Simulation summary

Formula	Space group	Case	Functional	Remark	Result
tetragonal Ti2Cr2N3	I4/mmm	[110]–[001] shear strain: +2.25%	PBEsol	-	density of states within about 0.2 eV of the Fermi level 0.582 states/eV per atom; energy relative to the unstrained cell 2.054 meV/atom; shear stress 3.120 GPa
trigonal Au7Ni2	P-31m	-	r²SCAN+rVV10+SOC	-	density of states within about 0.2 eV of the Fermi level 0.599 states/eV per atom
C15 NbCo2	Fd-3m	uniaxially strained by +1.5% along [001]	r²SCAN	-	density of states within about 0.2 eV of the Fermi level 1.484 states/eV per atom; energy relative to the unstrained cell 2.366 meV/atom; uniaxial stress, positive in tension 4.083 GPa
tetragonal TiRh	P4/mmm	+2% isotropic strain within the (001) plane	r²SCAN	-	density of states within about 0.2 eV of the Fermi level 1.262 states/eV per atom; mean Fermi velocity 3.549 10⁵ m/s; mean in-plane stress, positive in tension 2.594 GPa
trigonal Hf3S5Te	P3m1	[11-20]–[0001] shear strain: +3%	HSE06+D3(BJ)	-	density of states within about 0.2 eV of the Fermi level 0.146 states/eV per atom
hexagonal U2NiZnSn2	P-6m2	under biaxial strain of +3% in the (0001) plane, other dimensions fixed	PBEsol+SOC	-	density of states within about 0.2 eV of the Fermi level 1.668 states/eV per atom; largest spin moment on one atom 2.170 μB; largest orbital moment on one atom, in size 1.227 μB
trigonal Hf3S4SeTe	P3m1	under biaxial strain of +1.6% in the (0001) plane, other dimensions fixed	rev-vdW-DF2	-	density of states within about 0.2 eV of the Fermi level 0.212 states/eV per atom; energy relative to the unstrained cell 5.286 meV/atom; mean in-plane stress, positive in tension 2.160 GPa
tetragonal Ti2AuNiCu2In2	P-4m2	-	BLYP	-	density of states within about 0.2 eV of the Fermi level 0.341 states/eV per atom
tetragonal Au2CdZn	P4/mmm	Cmmm starting structure	SCAN	-	density of states within about 0.2 eV of the Fermi level 0.223 states/eV per atom
trigonal Ru5RhPt2	P3m1	+2.25% [11-20] uniaxial strain, lateral dimensions fixed	optB88-vdW	-	density of states within about 0.2 eV of the Fermi level 1.075 states/eV per atom
orthorhombic La6SnPb2	Amm2	-	PBEsol	-	density of states within about 0.2 eV of the Fermi level 1.025 states/eV per atom
tetragonal Nb3Si2	P4/mbm	-	LDA	-	density of states within about 0.2 eV of the Fermi level 0.702 states/eV per atom
tetragonal CeCoSi	P4/nmm	uniaxially strained by +0.75% along [001]	r²SCAN+rVV10	-	density of states within about 0.2 eV of the Fermi level 0.995 states/eV per atom; spin polarisation near the Fermi level 81.22 %; largest spin moment on one atom 0.687 μB
orthorhombic CaCuO2	Cmmm	-	vdW-DF-cx	-	density of states within about 0.2 eV of the Fermi level 0.269 states/eV per atom
orthorhombic Sn3S	Pmm2	+3% isotropic strain within the (001) plane	LDA	doubtful: the k-mesh, or the interpolation on it, may be too coarse	density of states within about 0.2 eV of the Fermi level 0.424 states/eV per atom; mean Fermi velocity 7.205 10⁵ m/s
CaFeIrGe2	I-4m2	+1.5% biaxial strain in the (100) plane, other dimensions held	r²SCAN	-	density of states within about 0.2 eV of the Fermi level 0.523 states/eV per atom; spin polarisation near the Fermi level -9.15 %; largest spin moment on one atom 2.866 μB; energy relative to the unstrained cell 5.607 meV/atom; mean in-plane stress, positive in tension 3.331 GPa
tetragonal Co2Ag3Al3	P4/mmm	pressurized to 5 GPa	PBEsol+SOC	-	density of states within about 0.2 eV of the Fermi level 0.467 states/eV per atom; largest spin moment on one atom 0.448 μB; largest orbital moment on one atom, in size 0.023 μB
tetragonal K2CuAuF6	I4/mmm	-	PBEsol	-	density of states within about 0.2 eV of the Fermi level 0.178 states/eV per atom
hexagonal Mg2PtAl	P6_3/mmc	-	TPSS	-	density of states within about 0.2 eV of the Fermi level 0.284 states/eV per atom
monoclinic Mg3Sc2Co2	C2/m	uniaxially strained by -0.8% along [001]	PBEsol	-	density of states within about 0.2 eV of the Fermi level 0.712 states/eV per atom; energy relative to the unstrained cell 0.131 meV/atom; uniaxial stress, positive in tension -0.371 GPa
1T-TaTe2	P-3m1	-	rev-vdW-DF2	-	density of states within about 0.2 eV of the Fermi level 0.614 states/eV per atom; mean Fermi velocity 5.053 10⁵ m/s
tetragonal HgIrLi2	I4/mmm	-	HSE06	-	density of states within about 0.2 eV of the Fermi level 0.279 states/eV per atom
BaTiSe3	P63/mmc	+2% uniaxial strain along [0001], other dimensions held	vdW-DF-cx	doubtful	density of states within about 0.2 eV of the Fermi level 0.325 states/eV per atom
hexagonal Lu2AsTe	P6_3/mmc	constrained to the Sc2AsTe lattice	r²SCAN	-	density of states within about 0.2 eV of the Fermi level 0.376 states/eV per atom; shear modulus (Hill average) 64.48 GPa; Young's modulus (Hill average) 162.7 GPa; elastic constant C11 173.8 GPa; elastic constant C12 72.43 GPa; elastic constant C13 87.59 GPa
orthorhombic PtPdCdIn	Pmmm	-	vdW-DF-cx	-	density of states within about 0.2 eV of the Fermi level 0.392 states/eV per atom
orthorhombic TiPd martensite	-	uniaxially strained by -3.6% along [100]	HSE06	-	density of states within about 0.2 eV of the Fermi level 0.705 states/eV per atom; mean Fermi velocity 3.852 10⁵ m/s; energy relative to the unstrained cell 11.41 meV/atom; uniaxial stress, positive in tension -6.779 GPa
MgCoSn2	Cmcm	-	PBEsol	-	density of states within about 0.2 eV of the Fermi level 0.397 states/eV per atom
rhombohedral KRuBi2O6	R3	under biaxial strain of -3.6% in the (0001) plane, other dimensions fixed	r²SCAN	-	density of states within about 0.2 eV of the Fermi level 0.397 states/eV per atom; spin polarisation near the Fermi level -31.35 %; largest spin moment on one atom 1.561 μB
tetragonal MoCo4Al5	P4/mmm	-	LAK	-	density of states within about 0.2 eV of the Fermi level 0.469 states/eV per atom
monoclinic CdHg4Se2Te3	C2/m	pressurized to 6 GPa	r²SCAN	-	density of states within about 0.2 eV of the Fermi level 0.435 states/eV per atom
monoclinic Y4SnSbS2	P2/m	-1.6% isotropic strain within the (010) plane	PBEsol	-	density of states within about 0.2 eV of the Fermi level 0.397 states/eV per atom; energy relative to the unstrained cell 4.606 meV/atom; mean in-plane stress, positive in tension -2.025 GPa
hexagonal HfZrB4	P6/mmm	-3% isotropic strain within the (10-10) plane	PBEsol	-	density of states within about 0.2 eV of the Fermi level 0.097 states/eV per atom; energy relative to the unstrained cell 38.23 meV/atom; mean in-plane stress, positive in tension -21.54 GPa